Computed values

When a neutral Al atom on Ga's site in clean GaN(0001)-2×2 with Ga adatoms, strained by −3.0% in its plane (0.99 nm² simulation cell) is calculated with RPBE//r2SCAN+rVV10 (remark: r2SCAN+rVV10 missed its lab check), the segregation energy from the fifth atomic layer to an adatom's place (negative if favourable) is 2.40 eV, the segregation energy from the fifth atomic layer to the top atomic layer (a site that bears an adatom) (negative if favourable) is 0.62 eV, the segregation energy from the fifth atomic layer to the top atomic layer (a threefold site) (negative if favourable) is 0.40 eV and the segregation energy from the fifth atomic layer to the third atomic layer (negative if favourable) is -0.07 eV.